Computed values

formula	symmetry	functional	remark	E_f [eV per atom]
tetragonal BaCaTi₂O₆	P4mm	SCAN	doubtful: it includes the strain energy of another functional's geometry	-3.4
trigonal Zn₂SbI	P3m1	PBE+D3(BJ)	-	-0.2
orthorhombic AgFeSiO₄	Pnma	PBE+U	-	-2.0
SrFBr	P63/mmc	SevenNet-l3i5 (machine-learned potential)	-	-3.1